First-principles data

r2SCAN predicts that hexagonal nickel gallium aluminum sulfide (Ni2GaAlS5) [#186] has a calculated electronic band gap of 1.3 eV.